Simulation summary

With HISS, we obtain for an O vacancy with added 2 H near the interface of amorphous SiO2 on amorphous InGaZnO4 (model 2) (0.4 Å into the amorphous SiO2 from interface 1) (remark: one site in one model; shallow levels aren't counted; the passivant doesn't stay bonded at the defect; includes a wider rearrangement of the stack; its depth differs with its charge) a stable charge state at the VBM of amorphous InGaZnO4 of 4 e and a stable charge state at the CBM of amorphous InGaZnO4 of 0.00 e.